With r2SCAN+rVV10, we obtain for EuAu2Cl8 (space group I422) a volume of 25.6 Å³ per atom.
Calculations on Hf$_2$Ni$_2$Pd (space group P4/mbm) with DFT (r2SCAN) yield a mean Bader basin volume (Hf) of 13.2 Å³, a mean Bader basin volume (Ni) of 15.4 Å³ and a mean Bader basin volume (Pd) of 20.2 Å³.
Calculations on Ba$_2$SrBi$_2$ (space group P-3m1) with r2SCAN shifted to the HSE06 gap+SOC yield a refractive index at 589 nm (across c) of 3.45 and a refractive index at 589 nm (along c) of 3.48.
With DFT (r2SCAN), we obtain for MgZnSi$_2$As$_4$ (space group I-4) an electron effective mass of 0.37 electron masses.
With r2SCAN+U+rVV10, we obtain for RbCo$_2$PdBr$_8$ (space group P-1) an electron effective mass of 7.60 electron masses.
With r2SCAN+U, we obtain for BiCrGeO6 (space group P42nm) an electron density of states mass of 0.33 m_e, an effective density of conduction states at 300 K of 4.7e+18 per cm³, a distance to the next conduction band of its spin of 0.99 eV, a hole mass of 4.8 m_e, a hole density of states mass of 6.1 m_e and an effective density of valence states at 300 K of 3.8e+20 per cm³.
Calculations on CoMnO3 (space group R-3) with GW (G₀W₀@r2SCAN) yield a calculated band gap of 1.17 eV.
With r2SCAN+U, we obtain for Co$_2$Mn$_3$Sn(PO$_4$)$_6$ (space group P1) a magnetisation of 0.30 T.
With DFT (r2SCAN), we obtain for Mg$_2$In$_3$Ga$_4$ (space group C2/c) a calculated band gap of 0.00 eV.
With r2SCAN+rVV10, we obtain for K$_3$SbSe$_3$ (space group P2$_1$3) a formation energy of -1.13 eV per atom.
Calculations on TiMnRu$_2$ (space group Fm-3m) with DFT (r2SCAN) yield a magnetic moment of 0.00 μB per atom.
With DFT (r2SCAN), we obtain for TiNb$_3$Cr$_8$ (space group P3m1) a resistivity times mean free path along worst axis of 25.2 ×10⁻¹⁶ Ω m² and a spin polarisation of current of -5 %.